Computed values

| Formula | System | Functional | Result |
|---|---|---|---|
| rock salt Al0.75Sc0.25N with Mg on 8.33% of the cation sites and Ti on 8.33% of the cation sites | stress-free, one quasi-random Al28Sc12Ti4Mg4N48 cell | r2SCAN+rVV10 | effective coordination of Ti atoms 5.8; average length of bonds to Ti 2.073 Å; effective coordination of N atoms 5.8; average length of bonds to N 2.091 Å |
| monoclinic (P21/c) Hf0.25Zr0.75O2 with Ti on 6.25% of the cation sites | stress-free, one quasi-random Zr23Hf7Ti2O64 cell | r2SCAN+rVV10 | effective coordination of Ti atoms 5.7; average length of bonds to Ti 2.010 Å; effective coordination of Zr atoms 6.7; average length of bonds to Zr 2.138 Å; effective coordination of Hf atoms 6.8; average length of bonds to Hf 2.128 Å |